Compound & Case & Functional & Melting point [K] & expt. \\
\hline
KCl & external pressure of 4 GPa & r²SCAN & 1334 & KCl (cubic, Fm-3m) at ambient pressure: melting point = 1045 K \\